Simulation summary

Nb₄O₆Sr (P4/mmm, No. 123)
functional: DFT-r2SCAN
mean Bader basin volume (Sr): 17.0 Å³
mean Bader basin volume (Nb): 12.4 Å³
mean Bader basin volume (O): 12.4 Å³

NbNiTi₂ (P4/mmm, No. 123)
functional: DFT-r2SCAN
mean Bader basin volume (Ti): 11.3 Å³
mean Bader basin volume (Nb): 20.8 Å³
mean Bader basin volume (Ni): 18.0 Å³

InPt₂SiSr (P4/nmm, No. 129)
functional: DFT-r2SCAN
mean Bader basin volume (Sr): 17.5 Å³
mean Bader basin volume (Pt): 26.1 Å³
mean Bader basin volume (In): 20.4 Å³
mean Bader basin volume (Si): 12.2 Å³

BaF₁₂Fe₃Tl₂ (C2/m, No. 12)
functional: r2SCAN+U
mean Bader basin volume (Tl): 32.4 Å³
mean Bader basin volume (Ba): 22.3 Å³
mean Bader basin volume (Fe): 8.1 Å³
mean Bader basin volume (F): 14.9 Å³

FeHf₂Ru (P4/mmm, No. 123)
functional: DFT-r2SCAN
mean Bader basin volume (Hf): 13.4 Å³
mean Bader basin volume (Fe): 16.8 Å³
mean Bader basin volume (Ru): 21.3 Å³

C₄H₉NO₂ (C2/c, No. 15)
functional: r2SCAN+rVV10
mean Bader basin volume (C): 7.6 Å³
mean Bader basin volume (H): 5.3 Å³
mean Bader basin volume (O): 16.7 Å³
mean Bader basin volume (N): 12.9 Å³

CGe₂Ru₂Y₂ (C2/m, No. 12)
functional: DFT-r2SCAN
mean Bader basin volume (Y): 15.3 Å³
mean Bader basin volume (Ru): 19.1 Å³
mean Bader basin volume (Ge): 20.4 Å³
mean Bader basin volume (C): 12.7 Å³

Br₆Cs₂NaU (Fm3̄m, No. 225)
functional: r2SCAN+U
mean Bader basin volume (Cs): 43.6 Å³
mean Bader basin volume (Na): 9.2 Å³
mean Bader basin volume (U): 22.2 Å³
mean Bader basin volume (Br): 44.0 Å³